When vacancy-compensated Sc-doped Pca2₁ ZrO2, Sc on 6.25% of cation sites and vacancies on 1.56% of O sites (polar-phase (111) in-plane lattice, ε∥ = 0%, this phase in its lowest-energy epitaxial orientation, single quasirandom Zr30Sc2O63 supercell) is calculated with r2SCAN+rVV10 (remark: not checked against measurements), the shortest edge length of the pseudo-cubic unit cell is 5.065 angstrom, the intermediate pseudocubic lattice parameter is 5.093 angstrom and the longest pseudocubic axis is 5.258 angstrom.
When tetragonal (P42/nmc) ZrO2 with Ge on 6.25% of the cation sites (clamped to the polar phase's (001) plane at -3% biaxial strain, in its own lowest orientation, one quasi-random Zr30Ge2O64 cell) is calculated with DFT-LDA (remark: not checked against measurements), the shortest edge length of the pseudo-cubic unit cell is 4.848 angstrom, the intermediate pseudocubic lattice parameter is 5.071 angstrom and the longest pseudocubic axis is 5.179 angstrom.
We ran r2SCAN+rVV10 on antipolar orthorhombic (Pbca) Hf0.5Zr0.5O2 doped with 37.5 cat.% Sn (no applied stress, one SQS realization with cell contents Sn12Hf10Zr10O64) (remark: not checked against measurements) and found that its shortest edge length of the pseudo-cubic unit cell is 5.004 angstrom, its intermediate pseudocubic lattice parameter is 5.062 angstrom and its longest pseudocubic axis is 5.215 angstrom.
When Cd:ZrO2 in the antipolar Pbca phase, 9.38 cation% Cd, with compensating V_O on 4.69% of O sites (no applied stress, one SQS realization with cell contents Zr29Cd3O61) is calculated with r2SCAN+rVV10 (remark: not checked against measurements), the shortest edge length of the pseudo-cubic unit cell is 5.063 angstrom, the intermediate pseudocubic lattice parameter is 5.132 angstrom and the longest pseudocubic axis is 5.217 angstrom.
We ran r²SCAN on tetragonal (P42/nmc) ZrO2 with Er on 6.25% of the cation sites and compensating vacancies on 1.56% of the O sites (clamped to the polar phase's (001) plane at -2% biaxial strain, in its own lowest orientation, one quasi-random Zr30Er2O63 cell) (remark: not checked against measurements) and found that its shortest edge length of the pseudo-cubic unit cell is 4.985 angstrom, its intermediate pseudocubic lattice parameter is 5.150 angstrom and its longest pseudocubic axis is 5.189 angstrom.
When tetragonal P42/nmc HfO2 with Ti substituting 6.25% of the cations (no applied stress, one SQS realization with cell contents Hf30Ti2O64) is calculated with GGA-PBEsol (remark: not checked against measurements), the shortest edge length of the pseudo-cubic unit cell is 5.045 angstrom, the intermediate pseudocubic lattice parameter is 5.045 angstrom and the longest pseudocubic axis is 5.178 angstrom.
When tetragonal (P42/nmc) ZrO2 with Al on 6.25% of the cation sites and compensating vacancies on 1.56% of the O sites (clamped to the polar phase's (111) plane at -2% biaxial strain, in its own lowest orientation, one quasi-random Zr30Al2O63 cell) is calculated with GGA-PBEsol (remark: not checked against measurements), the shortest edge length of the pseudo-cubic unit cell is 5.046 angstrom, the intermediate pseudocubic lattice parameter is 5.054 angstrom and the longest pseudocubic axis is 5.192 angstrom.
We ran r²SCAN on Cd-doped monoclinic ZrO2 (P21/c) with Cd on 6.25% of cation sites and charge-compensating vacancies on 3.12% of O sites (no applied stress, one SQS realization with cell contents Zr30Cd2O62) (remark: not checked against measurements) and found that its shortest edge length of the pseudo-cubic unit cell is 5.173 angstrom, its intermediate pseudocubic lattice parameter is 5.206 angstrom and its longest pseudocubic axis is 5.352 angstrom.
When tetragonal (P42/nmc) HfO2 with Si on 6.25% of the cation sites (clamped to the polar phase's (001) plane at -2% biaxial strain, in its own lowest orientation, one quasi-random Hf30Si2O64 cell) is calculated with DFT-LDA (remark: not checked against measurements; the tetragonal cell is distorted, and is tetragonal only on average), the shortest edge length of the pseudo-cubic unit cell is 4.849 angstrom, the intermediate pseudocubic lattice parameter is 5.103 angstrom and the longest pseudocubic axis is 5.171 angstrom.
We ran GGA-PBEsol on monoclinic (P21/c) ZrO2 with N on 3.12% of the anion sites and H on 3.12% of the anion sites (unstrained Zr32O60N2H2 supercell) (remark: not checked against measurements) and found that its shortest edge length of the pseudo-cubic unit cell is 5.140 angstrom, its intermediate pseudocubic lattice parameter is 5.201 angstrom and its longest pseudocubic axis is 5.303 angstrom.
When antipolar orthorhombic (Pbca) HfO2 doped with 6.25 cat.% Ti (polar-phase (111) in-plane lattice, ε∥ = +2%, this phase in its lowest-energy epitaxial orientation, single quasirandom Hf30Ti2O64 supercell) is calculated with GGA-PBEsol (remark: not checked against measurements), the shortest edge length of the pseudo-cubic unit cell is 5.024 angstrom, the intermediate pseudocubic lattice parameter is 5.069 angstrom and the longest pseudocubic axis is 5.252 angstrom.
We ran GGA-PBEsol on ZrO2 in the monoclinic P21/c phase, La substituting on 12.5% of cation sites and F on 6.25% of anion sites (no applied stress, one SQS realization with cell contents Zr28La4O60F4) (remark: not checked against measurements) and found that its shortest edge length of the pseudo-cubic unit cell is 5.238 angstrom, its intermediate pseudocubic lattice parameter is 5.239 angstrom and its longest pseudocubic axis is 5.390 angstrom.
We ran r2SCAN+rVV10 on Zn-doped tetragonal (P42/nmc) ZrO2 with Zn on 6.25% of cation sites and compensating vacancies on 3.12% of O sites (no applied stress, one SQS realization with cell contents Zr30Zn2O62) (remark: not checked against measurements) and found that its shortest edge length of the pseudo-cubic unit cell is 5.080 angstrom, its intermediate pseudocubic lattice parameter is 5.086 angstrom and its longest pseudocubic axis is 5.174 angstrom.
When (Al,Ta)-codoped HfO2 in the non-polar Pbcn phase, with Al on 12.5% and Ta on 12.5% of cation sites (no applied stress, one SQS realization with cell contents Hf24Al4Ta4O64) is calculated with r2SCAN+rVV10 (remark: not checked against measurements), the shortest edge length of the pseudo-cubic unit cell is 4.826 angstrom, the intermediate pseudocubic lattice parameter is 5.120 angstrom and the longest pseudocubic axis is 5.646 angstrom.
When Be:Hf0.5Zr0.5O2 in the antipolar Pbca phase, 9.38 cation% Be, with compensating V_O on 4.69% of O sites (no applied stress, one SQS realization with cell contents Zr15Hf14Be3O61) is calculated with r²SCAN (remark: not checked against measurements), the shortest edge length of the pseudo-cubic unit cell is 5.059 angstrom, the intermediate pseudocubic lattice parameter is 5.082 angstrom and the longest pseudocubic axis is 5.210 angstrom.
When Y:ZrO2 in the antipolar Pbca phase, 6.25 cation% Y, with compensating V_O on 1.56% of O sites (polar-phase (111) in-plane lattice, ε∥ = -3%, this phase in its lowest-energy epitaxial orientation, single quasirandom Zr30Y2O63 supercell) is calculated with DFT-LDA (remark: not checked against measurements), the shortest edge length of the pseudo-cubic unit cell is 4.953 angstrom, the intermediate pseudocubic lattice parameter is 5.007 angstrom and the longest pseudocubic axis is 5.160 angstrom.